r2SCAN shifted to the HSE06 gap predicts that MgNb2Ir3Sb3 in Cc has a theoretical optical absorption onset relative to Eg of 0.51 eV, an E_onset (direct absorption, α = 10/μm) of 2.17 eV, an optical absorption coefficient for vertical transitions at a wavelength of 589 nm of 6.7 per μm and an ideal solar conversion efficiency of a 0.5 micron thick PV cell without phonon-assisted absorption of 20.6 %.
r2SCAN shifted to the HSE06 gap gives Li2CePmSe4 in P2/m (remark: 4f levels left out) a theoretical optical absorption onset relative to Eg of 0.30 eV, an E_onset (direct absorption, α = 10/μm) of 4.40 eV, an optical absorption coefficient for vertical transitions at a wavelength of 589 nm of 0.00 per μm and an ideal solar conversion efficiency of a 0.5 micron thick PV cell without phonon-assisted absorption of 7.8 %.
r2SCAN shifted to the HSE06 gap gives Na5LiO2Se in P4/mmm a theoretical optical absorption onset relative to Eg of 0.07 eV, an E_onset (direct absorption, α = 10/μm) of 3.37 eV, an optical absorption coefficient for vertical transitions at a wavelength of 589 nm of 0.00 per μm and an ideal solar conversion efficiency of a 0.5 micron thick PV cell without phonon-assisted absorption of 14.2 %.
r2SCAN+rVV10 shifted to the HSE06 gap predicts that Bi2Sn2Te5 in P-3m1 has a theoretical optical absorption onset relative to Eg of 0.09 eV, an E_onset (direct absorption, α = 10/μm) of 1.14 eV, an optical absorption coefficient for vertical transitions at a wavelength of 589 nm of 110 per μm and an ideal solar conversion efficiency of a 0.5 micron thick PV cell without phonon-assisted absorption of 21.6 %.
r2SCAN+U+rVV10 shifted to the HSE06 gap predicts that Fe2CrCl8 in Cm has a theoretical optical absorption onset relative to Eg of 0.09 eV, an E_onset (direct absorption, α = 10/μm) of 1.40 eV, an optical absorption coefficient for vertical transitions at a wavelength of 589 nm of 2.1 per μm and an ideal solar conversion efficiency of a 0.5 micron thick PV cell without phonon-assisted absorption of 21.8 %.
r2SCAN+rVV10 shifted to the HSE06 gap gives C18H28CuN6O10 in P-1 a theoretical optical absorption onset relative to Eg of 0.03 eV, an E_onset (direct absorption, α = 10/μm) of 4.72 eV, an optical absorption coefficient for vertical transitions at a wavelength of 589 nm of 0.00 per μm and an ideal solar conversion efficiency of a 0.5 micron thick PV cell without phonon-assisted absorption of 6.2 %.
r2SCAN+rVV10 shifted to the HSE06 gap gives Na2CdSe2 in P3m1 a theoretical optical absorption onset relative to Eg of 0.10 eV, an E_onset (direct absorption, α = 10/μm) of 3.03 eV, an optical absorption coefficient for vertical transitions at a wavelength of 589 nm of 3.9 per μm and an ideal solar conversion efficiency of a 0.5 micron thick PV cell without phonon-assisted absorption of 28.7 %.
r2SCAN+rVV10 shifted to the HSE06 gap predicts that Ba2Ag2US5 in C2/m has a theoretical optical absorption onset relative to Eg of 0.25 eV, an E_onset (direct absorption, α = 10/μm) of 3.31 eV, an optical absorption coefficient for vertical transitions at a wavelength of 589 nm of 0.00 per μm and an ideal solar conversion efficiency of a 0.5 micron thick PV cell without phonon-assisted absorption of 15.1 %.